According to PBEsol on HSE06 geometries, K on Ga's site in wurtzite GaN (P63mc) (charge 0, spin 1, about Cs symmetry, nucleus: Ga with 4 N at 1.93 to 1.94 Å, 1.94 Å from the atom with the most spin, mean of 2 alike) has a ⁶⁹Ga quadrupole coupling constant of 13.5 MHz and a ∫(ρ↑ − ρ↓) dV over the atom's Voronoi cell of -0.004 electrons.